Computed values

1. KAg3ZrSe2S2 (space group #35): B3LYP (remark: doubtful: it relaxed to a cell whose proportions differ from the given one's by over 8%) calculated electronic band gap 2.47 eV
2. MgIr2Sn2, (10-10) film, about 12 Å thick (on the ordered crystal's own axes): DFT (PBEsol) calculated electronic band gap 0.00 eV
3. half-Heusler ZrRuSb: HISS calculated electronic band gap 0.00 eV
4. Cd2Zn3S3Se2 (space group R3m), (11-20) surface, 8.0 Å film: hybrid DFT (HSE06) calculated electronic band gap 2.77 eV
5. Mg-W-Ir compound MgW4Ir5 (space group #123), (110) face, 5.9 Å film: HISS calculated electronic band gap 0.00 eV
6. Mg3TiRh4 (space group R-3m), (11-20) surface, 4.3 Å film: hybrid DFT (HSE06) calculated electronic band gap 0.00 eV
7. Cu2CdSiS3Se (space group Cm), (010) surface, 3.9 Å film: HISS calculated electronic band gap 3.19 eV
8. Cd5SSe2Te2(010) surface (space group #8), 4.4 Å film: DFT (PBEsol) calculated electronic band gap 1.97 eV
9. La2SbSe, (11-20)-cut slab, about 9 Å thick ({110} on the underlying cubic axes), with Ce for the outermost La: DFT (PBEsol) calculated electronic band gap 0.00 eV
10. Au2Sn2Sb (gold tin antimonide) (space group #36), (010) face, 12.6 Å film: hybrid DFT (HSE06) calculated electronic band gap 0.00 eV
11. CdHgZn2Te4 (space group Cm): HSE12 calculated electronic band gap 1.55 eV
12. Y2Ge3 (space group C2/m): WC calculated electronic band gap 0.00 eV
13. BaTiF6 (barium hexafluorotitanate) (space group #166): hybrid DFT (HSE06) calculated electronic band gap 6.82 eV
14. Ge5C3 (space group #121): DFT (r2SCAN) calculated electronic band gap 0.47 eV
15. WHfTe2S2 (space group #8): hybrid DFT (HSE06) calculated electronic band gap 0.00 eV
16. NiAs-type barium oxide(11-20) surface (space group #194), 15.0 Å film: hybrid DFT (HSE06) calculated electronic band gap 2.04 eV [observed: bulk BaO (Fm-3m): band gap 4.2 eV (single crystal)]
17. Mg-Ni compound Mg5Ni (space group #123): MVS calculated electronic band gap 0.00 eV
18. W-Pt-Ni compound WPt3Ni (space group #15), (110) face, 8.4 Å film: DFT (r2SCAN) calculated electronic band gap 0.00 eV
19. MnAlSi (manganese aluminum silicide) (space group #62), (010) face, 7.6 Å film: DFT (r2SCAN) (remark: doubtful) calculated electronic band gap 0.00 eV
20. Y4AsTe3(100) surface (space group #139), 12.0 Å film: N12 calculated electronic band gap 0.00 eV
21. Y3Sc3AsS5 (space group #8): HISS calculated electronic band gap 0.00 eV
22. BaCa2PSb (space group #99): hybrid DFT (HSE06) calculated electronic band gap 2.23 eV
23. AsS2 (space group #5), two-dimensional structure, 1 layer: optB86b-vdW calculated electronic band gap 2.25 eV
24. HgGa2Te2Se2 (space group #1): hybrid DFT (HSE06) calculated electronic band gap 1.54 eV